Calculated properties

Within r²SCAN+SOC, Ta$_{3}$Nb$_{4}$VC$_{6}$N$_{2}$ (Cm) (remark: doubtful: it includes the strain energy of another functional's geometry) is found to have an enthalpy of mixing ΔH$_{mix}$ from the Cm end members Ta$_{3}$Nb$_{4}$VN$_{8}$ and Ta$_{3}$Nb$_{4}$VC$_{8}$ of -4.085 meV/atom.